formula & symmetry & system & method & unit-cell parameter a [angstrom] & b lattice parameter [angstrom] & lattice parameter c [angstrom] & average bond length at the dopant site (4 nearest neighbors) [angstrom] & ΔV$_{atom}$/V$_{atom}$ [%] \\
\hline
orthorhombic ordered Ge$_{0.5}$Si$_{4.5}$C & Pmm2, orthorhombic & Pb substitutional on Si (Pb$_{\mathrm{Si}}$) (site 2 of 9), substitution level 1/36 & r2SCAN & 3.617 & 3.622 & 15.39 & 2.514 & 1.548 \\